Computed values

| Compound | Case | Functional | Remark | Result |
|---|---|---|---|---|
| pristine Co(0001) | C atom (bonded to 2 H, N and C) of intact adsorbed BuNH2, adsorption density 1.19 nm⁻² | r²SCAN on r²SCAN+rVV10 geometries | the hole is probably overscreened in this small cell | final-state Bader charge of C, including the core-hole charge -0.78 e; adsorbate Bader electron gain in the core-hole state (overstates charge transfer) 0.40 |
| bare β-Ga$_2$O$_3$ (010) surface | C atom (in CH3; bonded to 3 H, and to Ga of the surface) of reacted AlMe3 (split into C2H6Al (on Ga and O) and CH3 (on Ga)), adsorption density 0.73 nm⁻² | r²SCAN on r²SCAN+rVV10 geometries | the surface is metastable, as it has a lower form; other products may be lower | Bader charge on C in the ground state -0.45 e; final-state Bader charge of C, including the core-hole charge -1.25 e; adsorbate Bader electron gain in the core-hole state (overstates charge transfer) 0.39 |
| amorphous InGaZnO$_4$ with 6.9 OH groups/nm² | C atom (in a molecule with no bond to the surface; bonded to O and Co; one of 2 alike) of intact adsorbed CoCp(CO)2, adsorption density 0.86 nm⁻² | r²SCAN on r²SCAN+rVV10 geometries | one small patch, and a learned potential made the glass; the surface is metastable, as it has a lower form | Bader charge on C in the ground state 0.98 e |
| pristine (0001) facet of hexagonal-phase La$_2$O$_3$ | C atom (bonded to 3 H and Si; one of 6 alike) of intact adsorbed SiMe3(NHSiMe3), adsorption density 0.83 nm⁻² | r²SCAN on r²SCAN+rVV10 geometries | - | Bader charge on C in the ground state -0.72 e; max–min spread in initial-state C 1s chemical shifts among like atoms 0.25 eV |